Compound; Symmetry; System; Functional; Remark; Electronic density of states near the Fermi level (within about 0.4 eV) [states/eV per atom]
orthorhombic Ir4LaMo11; No. 71; closely spaced impurity pair; optB88-vdW; doubtful: the cell's symmetry or starting geometry may have kept it from a lower structure; 1.159